{"compound": "Ru (ruthenium)", "space_group": "No. 194", "system": "step running along the [0001] direction on the (10-10) facet, (6-1-50) vicinal slab, no reconstruction, step height 1 layer, terrace width 14.8 Å, short first interlayer spacing on the terrace, second-lowest-energy step-edge termination (PBEsol), minimum coordination number 5 at Ru", "method": "RPBE on rescaled PBEsol geometries", "remark": "the same calculation in r2SCAN+rVV10 missed its lab check", "step formation energy per period [meV]": 907, "step formation energy per length [meV/Å]": 211.0}
{"compound": "Cu (copper)", "space_group": "No. 225", "system": "A-type step on the (111) surface, unreconstructed, monatomic step, from vicinal (335), terrace width 8.0 Å", "method": "DFT (PBEsol)", "remark": "the same calculation in r2SCAN+rVV10 missed its lab check", "step formation energy per period [meV]": 318, "step formation energy per length [meV/Å]": 125.8}
{"compound": "Co", "space_group": "P63/mmc", "system": "close-packed steps (A and B in turn) on the (0001) surface, unreconstructed, one layer high, from the vicinal (01-14) surface with terraces 4.2 Å wide, mean of two alternating steps", "method": "DFT (PBEsol)", "remark": "the same calculation in r2SCAN+rVV10 missed its lab check", "step formation energy per period [meV]": 475, "step formation energy per length [meV/Å]": 193.7}
{"compound": "Al (aluminum)", "space_group": "No. 225", "system": "close-packed step with a triangular microfacet (type B) between (111) terraces, unreconstructed, monatomic step, from vicinal (331), terrace width 5.7 Å", "method": "r2SCAN+rVV10 on rescaled PBEsol geometries", "remark": "this method missed its lab check", "step formation energy per period [meV]": 256, "step formation energy per length [meV/Å]": 91.1}
{"compound": "Mo (molybdenum)", "space_group": "No. 229", "system": "step running along the [-111] direction on the (211) facet, unreconstructed, monatomic step, from vicinal (734), terrace width 15.5 Å", "method": "r2SCAN+rVV10 on rescaled PBEsol geometries", "remark": "this method missed its lab check", "step formation energy per period [meV]": 213, "step formation energy per length [meV/Å]": 78.1}
{"compound": "MoSi₂ (molybdenum disilicide)", "system": "step running along the [3-31] direction on the (110) facet, C11b structure, unreconstructed, one layer high, from the vicinal (2 1 -3) surface with terraces 3.4 Å wide", "method": "r2SCAN+rVV10 on rescaled PBEsol geometries", "remark": "this method missed its lab check", "step formation energy per period [meV]": 1352, "step formation energy per length [meV/Å]": 172.7}
{"compound": "CoSi₂ (cobalt disilicide)", "system": "A-type step on the (111) surface, fluorite phase, monolayer step from vicinal (335), unreconstructed 11.9 Å terraces topped by an intact Si-Co-Si triple layer, PBEsol-preferred edge termination at the middle of the chemical potential range, its most undercoordinated atom Si with 5 neighbors, 1 extra Si per repeat unit beyond bulk and terraces", "method": "LDA on rescaled PBEsol geometries", "remark": "the same calculation in r2SCAN+rVV10 missed its lab check", "step formation energy per period (chemical potentials midway between the pure elements' limits) [meV]": 859, "step formation energy per length (chemical potentials midway between the pure elements' limits) [meV/Å]": 229.8, "step formation energy per period (Co-rich, at pure Co's chemical potential) [meV]": 1321, "step formation energy per period (Si-rich, at pure Si's chemical potential) [meV]": 397}
{"compound": "NiSi₂ (nickel disilicide)", "system": "A-type step on the (111) surface, fluorite structure, unreconstructed, full Si-Ni-Si trilayer termination, single-layer step on vicinal (112), terrace width 8.8 Å, second most stable edge in PBEsol at midpoint chemical potentials, lowest-coordinated edge atom 5-fold Si, 1 excess Si per period relative to bulk and terraces", "method": "LDA on rescaled PBEsol geometries", "remark": "the same calculation in r2SCAN+rVV10 missed its lab check", "step formation energy per period (chemical potentials midway between the pure elements' limits) [meV]": 963, "step formation energy per length (chemical potentials midway between the pure elements' limits) [meV/Å]": 253.9, "step formation energy per period (Ni-rich, at pure Ni's chemical potential) [meV]": 1308, "step formation energy per period (Si-rich, at pure Si's chemical potential) [meV]": 618}
{"compound": "TiN (titanium nitride)", "space_group": "No. 225", "system": "open-type step running in the [11-2] direction on the (111) facet with nitrogen termination, unreconstructed one-layer steps separated by 4.5 Å terraces on vicinal (153), minimum-energy edge termination in PBEsol with chemical potentials halfway between their limits, edge atom with fewest neighbors is N with 3, 1 fewer N per repeat length than bulk and terraces account for", "method": "LDA on rescaled PBEsol geometries", "remark": "the same calculation in r2SCAN+rVV10 missed its lab check; the unreconstructed terrace may be unstable against steps", "step formation energy per period (chemical potentials midway between the pure elements' limits) [meV]": -1194, "step formation energy per length (chemical potentials midway between the pure elements' limits) [meV/Å]": -233.1, "step formation energy per period (Ti-rich, at pure Ti's chemical potential) [meV]": -3372, "step formation energy per period (N-rich, at pure N's chemical potential) [meV]": 984}
{"compound": "WSi₂ (tungsten disilicide)", "system": "step running along the [001] direction on the (110) facet, C11b structure, unreconstructed, one layer high, from the vicinal (210) surface with terraces 6.8 Å wide", "method": "LDA on rescaled PBEsol geometries", "remark": "the same calculation in r2SCAN+rVV10 missed its lab check", "step formation energy per period [meV]": 1188, "step formation energy per length [meV/Å]": 152.5}
{"compound": "Ta (tantalum)", "space_group": "No. 229", "system": "step running along the [001] direction on the (110) facet, unreconstructed, monatomic step, from vicinal (750), terrace width 13.9 Å", "method": "RPBE on rescaled PBEsol geometries", "remark": "the same calculation in r2SCAN+rVV10 missed its lab check", "step formation energy per period [meV]": 378, "step formation energy per length [meV/Å]": 113.3}
{"compound": "Ir (iridium)", "space_group": "No. 225", "system": "step running along the [010] direction on the (100) facet, unreconstructed, monatomic step, from vicinal (701), terrace width 13.4 Å", "method": "RPBE on rescaled PBEsol geometries", "remark": "the same calculation in r2SCAN+rVV10 missed its lab check", "step formation energy per period [meV]": 404, "step formation energy per length [meV/Å]": 104.0}
{"compound": "RuAl (ruthenium aluminide)", "space_group": "No. 221", "system": "step running along the [1-11] direction on the (110) facet, unreconstructed, monatomic step, from vicinal (3 2 -1), terrace width 6.1 Å", "method": "r2SCAN+rVV10 on rescaled PBEsol geometries", "remark": "this method missed its lab check; run without spin, though a magnetic state lies lower", "step formation energy per period [meV]": 849, "step formation energy per length [meV/Å]": 164.4}
{"compound": "NiAl (nickel monoaluminide)", "space_group": "No. 221", "system": "surface step running in the [010] direction on the (100) facet with aluminum termination, 1 ML step without reconstruction, from vicinal (201) (w_terrace = 5.7 Å), 2nd most stable step-edge termination at mid-range μ in PBEsol, CN_min = 6 (Al), ΔN_Al = +0.5 per period referenced to bulk and terraces", "method": "DFT (PBEsol)", "remark": "the same calculation in r2SCAN+rVV10 missed its lab check", "step formation energy per period (chemical potentials midway between the pure elements' limits) [meV]": 698, "step formation energy per length (chemical potentials midway between the pure elements' limits) [meV/Å]": 243.9, "step formation energy per period (Ni-rich, at pure Ni's chemical potential) [meV]": 1038, "step formation energy per period (Al-rich, at pure Al's chemical potential) [meV]": 359}
{"compound": "W", "space_group": "Im-3m", "system": "step along [1-10] on the (110) surface, unreconstructed, one layer high, from the vicinal (7 7 -2) surface with terraces 11.1 Å wide", "method": "LDA on rescaled PBEsol geometries", "remark": "the same calculation in r2SCAN+rVV10 missed its lab check", "step formation energy per period [meV]": 1047, "step formation energy per length [meV/Å]": 235.7}
{"compound": "Al₃Sc (scandium trialuminide)", "system": "close-packed step with a triangular microfacet (type B) between (111) terraces, L12 structure, unreconstructed, one layer high, from the vicinal (221) surface with terraces 8.3 Å wide, lowest-energy edge termination in PBEsol at midway chemical potentials, whose least coordinated atom is Sc with 7 neighbours, with 0.33 more Sc atoms per period than the crystal and its terraces would have", "method": "LDA on rescaled PBEsol geometries", "remark": "the same calculation in r2SCAN+rVV10 missed its lab check", "step formation energy per period (chemical potentials midway between the pure elements' limits) [meV]": 665, "step formation energy per length (chemical potentials midway between the pure elements' limits) [meV/Å]": 116.5, "step formation energy per period (Al-rich, at pure Al's chemical potential) [meV]": 997, "step formation energy per period (Sc-rich, at pure Sc's chemical potential) [meV]": 333}